Crystal; Space group; Case; Theory; Vertical relaxation of surface gallium (negative towards the centre of the slab) [Å]
Ca5Ga3(001) slab; I4/mcm; half a plane of Ga termination above 2 Ca; r2SCAN; -0.92